First-principles data

Q: What does PET-OMAD-S+D3(BJ) (machine-learned potential) give for hexagonal ordered In0.5Ga0.5S0.5Se0.5 [P-6m2]?
A: The bulk elastic modulus is 38 GPa.

Q: What does SevenNet-l3i5+D3(BJ) (machine-learned potential) give for trigonal AlIn2As3 [P3m1] (in the In2AlSb3 lattice)?
A: The bulk elastic modulus is 20 GPa.